## trimethylsilylated α-cristobalite SiO$_{2}$(101) (2.4 OSiMe3/nm², 2.4 OH/nm²), C atom (in a molecule with no bond to the surface; bonded to 4 C) of intact adsorbed tBuCOOH, adsorbed at an areal density of 0.61/nm²
r2SCAN ΔSCF on r2SCAN+rVV10 geometries results
remark: not checked against measurements; one of several forms of this termination; at best metastable, as a reacted form is lower
core-level C 1s binding-energy shift (relative to C bonded to 4 C in gaseous tBuCOOH): -0.76 eV
initial-state part of the C 1s shift (relative to C bonded to 4 C in gaseous tBuCOOH): -0.02 eV
final-state (screening) part of the C 1s shift (relative to C bonded to 4 C in gaseous tBuCOOH): -0.74 eV